When triclinic C9H9NNaO7PS (space group P-1) is calculated with r2SCAN+rVV10, the nearest neighbours (P–O) is 1.51 Å, the nearest neighbours (C–S) is 1.74 Å and the nearest neighbours (Na–O) is 2.21 Å.
When SrYbI2F2 (space group P4mm) is calculated with r2SCAN+rVV10, the electron mass (in the ab plane) is 0.37 m_e and the electron mass (along c) is 0.43 m_e.